Simulation summary

SrTiO3 (amorphous), reaction Sr-O + H2 → Sr-H + H-O of one molecule with one Sr-O bond, at one typical 2.59 Å bond of the attacked SrO7 unit, leaving-group O attached to 1 Ti and 3 Sr, its other bonds at 89°, 97° and 110° to this one
functional: transition-state theory on r²SCAN+rVV10
remark: not checked against measurements; a learned potential made the glass; other bonds change too; may be several orders of magnitude too high; the search is unsure in glasses with a metal; reducing the cations instead may be far more favourable; the attacked bond doesn't fully break; no tunnelling or back reaction
intrinsic rate constant at 25 °C with the molecule in place at the bond (log10 of the value in s⁻¹): -0.5
log10(r/s⁻¹) for the per-bond rate r at 25 °C and an equilibrium gas pressure of 1 bar: -16.5

anatase TiO2(101), bare, reaction SiCl4 → SiCl3* + Cl* (dissociative adsorption), cell area 1.16 nm²
functional: r²SCAN+rVV10
remark: so low a frequency is only rough
saddle-point imaginary-mode frequency (lower bound): 100 1/cm

clean niobium (110) surface, ordered monolayer of the thiol C12H26S (R-SH → RS* + ½ H2, R = dodecyl)
functional: optB88-vdW on rev-vdW-DF2 geometries
remark: not checked against measurements; a small difference, which magnifies errors
energy change per molecule added on taking the packing density from 3.72 to 4.34 per nm² (negative if energy is released): -4.2 eV
energy change per molecule added on taking the packing density from 4.34 to 5.21 per nm² (negative if energy is released): -3.0 eV

4-atom Rh cluster adsorbed on Si(111) whose top Si atoms each carry one CH3, most favorable adsorption geometry found, cluster unreacted with the surface
functional: HSE06+D3(BJ)//r²SCAN+rVV10
remark: the same calculation in r2SCAN+rVV10 missed its lab check; may include a change of the surface itself; an atom lies within the surface; the lowest form lies wholly beneath the top layer; a much lower form may have been missed; the flat form isn't level
island binding energy per atom with respect to well-separated adatoms (> 0 if bound): 0.98 eV
mean adsorption energy per atom relative to free atoms (positive = exothermic): 5.22 eV
splitting energy into 2-atom + 2-atom adsorbed clusters: 2.02 eV